Computed values

RPBE run on diffusion of the pair of substitutional Ta and a vacancy on Al sites along the (211) twin boundary in θ-CuAl2 (remark: not checked against measurements) finished: defect formation energy at the boundary minus that of the same defect in bulk CuAl2 = -0.45 eV